Calculated properties

With r2SCAN+rVV10, we obtain for 2D α-In$_{2}$Se$_{3}$-like GaInS$_{2}$Se with the bottom-to-top atomic sequence S-Ga-Se-In-S (the polar form is the one with its fourfold metal below, uniform polarization reversal at fixed lattice, at the transition state) (remark: not checked against measurements) a In-Se distance (In with 4 neighbors) of 2.51 Å.